TaN (space group P-6m2), WC-type structure, under a constant hydrostatic pressure of 4 GPa, in tension along [2-1-10], other stresses relaxed, stress and strain counted from the hydrostatic state by DFT (PBEsol) -> true stress at 15% elongation 58.3 GPa, true stress at 17.5% elongation 62.7 GPa, true stress at 20% elongation 65.5 GPa, true stress at 22.5% elongation 66.6 GPa, true stress at 25% elongation 66.5 GPa, true stress at 26.2% elongation 66.3 GPa
NiSi (space group Pnma), MnP-type structure, axes b < a < c, in tension along [010], other stresses relaxed by RPBE (remark: not well converged with the k-mesh, so an early peak may not be real) -> true stress at 11.2% elongation 9.79 GPa, true stress at 12.5% elongation 10.4 GPa, true stress at 15% elongation 11.6 GPa, true stress at 17.5% elongation 12.5 GPa, true stress at 18.8% elongation 12.4 GPa, true stress at 20% elongation 11.6 GPa
Pt (space group Fm-3m), in tension along [110], other stresses relaxed by r2SCAN meta-GGA (remark: a lower, probably false magnetic state was set aside; sensitive to the electronic smearing) -> true stress at 5% elongation 1.45 GPa
SiO2 (space group P3121), α-quartz structure, in uniaxial strain normal to (10-10), lateral lattice held by DFT (PBEsol) -> true stress at 15% elongation 20.5 GPa, true stress at 18% elongation 26.1 GPa, true stress at 19.5% elongation 28.8 GPa, true stress at 21% elongation 31.5 GPa, true stress at 24% elongation 36.3 GPa, true stress at 27% elongation 40.6 GPa
CoSi$_{2}$ (space group Fm$\bar{3}$m, no. 225), CaF2 prototype, tensile axis ∥ [100], all other σ$_{ij}$ = 0 by RPBE (remark: past the first instability in r2SCAN) -> true stress at 45% elongation 33.6 GPa, true stress at 47.5% elongation 34.1 GPa, true stress at 50% elongation 34.6 GPa, true stress at 52.5% elongation 34.8 GPa, true stress at 55% elongation 34.9 GPa, true stress at 57.5% elongation 34.9 GPa
MoSi$_{2}$ (space group I4/mmm, no. 139), C11b structure, uniaxial tension along [111], all other stress components relaxed by DFT (PBEsol) (remark: past the first instability in r2SCAN) -> true stress at 12.5% elongation 36.3 GPa, true stress at 15% elongation 38.6 GPa, true stress at 17.5% elongation 39.3 GPa, true stress at 18.2% elongation 39.0 GPa, true stress at 18.8% elongation 38.9 GPa, true stress at 19.4% elongation 38.0 GPa
TiN (space group Fm$\bar{3}$m, no. 225), under [210] uniaxial tensile stress by DFT (PBEsol) -> true stress at 1% elongation 5.03 GPa, true stress at 2.5% elongation 11.8 GPa, true stress at 5% elongation 21.3 GPa, true stress at 7.5% elongation 28.9 GPa, true stress at 10% elongation 34.2 GPa
Mo (space group Im$\bar{3}$m, no. 229), uniaxial deformation normal to the (110) planes, Poisson effect suppressed by RPBE -> true stress at 18% elongation 37.5 GPa
C (space group Fd$\bar{3}$m, no. 227), under [110] uniaxial tensile stress by DFT (PBEsol) (remark: past the first instability in r2SCAN) -> true stress at 20% elongation 117.9 GPa, true stress at 22.5% elongation 120.6 GPa, true stress at 25% elongation 120.9 GPa, true stress at 27.5% elongation 119.5 GPa, true stress at 30% elongation 116.1 GPa
RuAl (space group Pm-3m), under a constant hydrostatic pressure of 4 GPa, in tension along [111], other stresses relaxed, stress and strain counted from the hydrostatic state by r2SCAN meta-GGA (remark: run without spin, though a magnetic state lies lower at the highest stress; past the first instability in r2SCAN) -> true stress at 15% elongation 26.1 GPa, true stress at 17.5% elongation 26.6 GPa, true stress at 20% elongation 26.5 GPa, true stress at 22.5% elongation 26.2 GPa, true stress at 25% elongation 26.5 GPa, true stress at 27.5% elongation 26.4 GPa
GaAs (space group F-43m), ordered alloy with Cd on 1 of 8 Ga sites, neutral Ga7CdAs8 cell of symmetry F-43m, in tension along [111], other stresses relaxed by r2SCAN meta-GGA -> true stress at 15% elongation 11.7 GPa, true stress at 16.2% elongation 11.6 GPa, true stress at 17.5% elongation 8.80 GPa
AlN (space group P63mc), wurtzite structure, in uniaxial strain normal to (0001), lateral lattice held by DFT (PBEsol) -> true stress at 1.2% elongation 4.25 GPa, true stress at 3% elongation 10.6 GPa, true stress at 6% elongation 20.6 GPa, true stress at 9% elongation 29.3 GPa, true stress at 12% elongation 36.0 GPa, true stress at 15% elongation 39.2 GPa
NiAl (space group Pm$\bar{3}$m, no. 221), uniaxial deformation normal to the (111) planes, Poisson effect suppressed by RPBE (remark: past the first instability in r2SCAN) -> true stress at 15% elongation 22.0 GPa, true stress at 18% elongation 22.9 GPa, true stress at 21% elongation 23.3 GPa, true stress at 24% elongation 23.5 GPa, true stress at 27% elongation 23.6 GPa, true stress at 30% elongation 23.5 GPa
ZnO (space group P6$_{3}$mc, no. 186), wurtzite-type, stretched along [10$\bar{1}$0] with transverse and shear stresses relaxed to zero by r2SCAN meta-GGA -> true stress at 1% elongation 1.23 GPa, true stress at 2.5% elongation 3.11 GPa, true stress at 5% elongation 6.37 GPa, true stress at 7.5% elongation 9.76 GPa, true stress at 10% elongation 13.2 GPa, true stress at 12.5% elongation 16.4 GPa
W (space group Im$\bar{3}$m, no. 229), uniaxial tension along [100] superimposed on a constant hydrostatic pressure of 4 GPa, other stress components relaxed, stress and strain relative to the hydrostatic state by RPBE -> true stress at 1% elongation 4.07 GPa, true stress at 2.5% elongation 9.61 GPa, true stress at 5% elongation 17.3 GPa, true stress at 7.5% elongation 23.3 GPa, true stress at 10% elongation 26.8 GPa, true stress at 12.5% elongation 28.0 GPa
Al (space group Fm$\bar{3}$m, no. 225), uniaxial tension along [111] superimposed on a constant hydrostatic pressure of 4 GPa, other stress components relaxed, stress and strain relative to the hydrostatic state by RPBE -> true stress at 15% elongation 11.0 GPa
Ge (space group Fd$\bar{3}$m, no. 227), under [110] uniaxial tensile stress by RPBE -> true stress at 1% elongation 1.05 GPa, true stress at 2.5% elongation 2.47 GPa, true stress at 5% elongation 4.59 GPa, true stress at 7.5% elongation 6.34 GPa, true stress at 10% elongation 7.66 GPa, true stress at 12.5% elongation 8.75 GPa
Ta (space group Im$\bar{3}$m, no. 229), under [111] uniaxial tensile stress by DFT (PBEsol) (remark: past the first instability in r2SCAN) -> true stress at 37.5% elongation 30.0 GPa, true stress at 40% elongation 28.6 GPa
Al$_{2}$O$_{3}$ (space group R$\bar{3}$c, no. 167), corundum-type, [10$\bar{1}$1] tensile loading, remaining stresses kept at zero by r2SCAN meta-GGA -> true stress at 13.9% elongation 31.8 GPa, true stress at 15% elongation 31.5 GPa, true stress at 16.2% elongation 31.0 GPa, true stress at 17.5% elongation 29.7 GPa
Rh (space group Fm$\bar{3}$m, no. 225), uniaxial tension along [100] superimposed on a constant hydrostatic tensile stress of 2 GPa, other stress components relaxed, stress and strain relative to the hydrostatic state by r2SCAN meta-GGA (remark: run without spin, though a magnetic state lies lower at the highest stress; past the first instability in r2SCAN) -> true stress at 12.5% elongation 29.6 GPa, true stress at 15% elongation 31.7 GPa, true stress at 17.5% elongation 32.5 GPa, true stress at 20% elongation 33.3 GPa, true stress at 22.5% elongation 34.0 GPa, true stress at 25% elongation 34.5 GPa
Cu (space group Fm$\bar{3}$m, no. 225), uniaxial deformation normal to the (110) planes, Poisson effect suppressed by RPBE (remark: past the first instability in r2SCAN) -> true stress at 37.5% elongation 17.2 GPa, true stress at 38.2% elongation 17.2 GPa, true stress at 39% elongation 17.2 GPa, true stress at 39.8% elongation 17.2 GPa, true stress at 40.5% elongation 17.2 GPa, true stress at 42% elongation 17.2 GPa
MgO (space group Fm$\bar{3}$m, no. 225), under [110] uniaxial tensile stress by r2SCAN meta-GGA (remark: past the first instability in r2SCAN) -> true stress at 32.5% elongation 34.4 GPa
Ru (space group Fm-3m), in tension along [111], other stresses relaxed by DFT (PBEsol) (remark: past the first instability in r2SCAN) -> true stress at 20% elongation 54.5 GPa, true stress at 22.5% elongation 53.7 GPa, true stress at 25% elongation 52.2 GPa
WC (space group P$\bar{6}$m2, no. 187), structure type WC, tensile axis ∥ [2$\bar{1}$$\bar{1}$0], other σ$_{ij}$ = 0 by DFT (PBEsol) -> true stress at 15% elongation 58.2 GPa, true stress at 17.5% elongation 62.5 GPa, true stress at 20% elongation 65.3 GPa, true stress at 22.5% elongation 66.3 GPa, true stress at 25% elongation 66.1 GPa, true stress at 27.5% elongation 65.4 GPa